| Crystal | Method | Activation barrier from the adsorbed reactant [eV] |
|---|---|---|
| the reaction CH3C(CH2)CH2* → CH3C(CH)CH2* + H* on N/Ti-terminated TiN(100) | RPBE//rev-vdW-DF2 | 1.85 |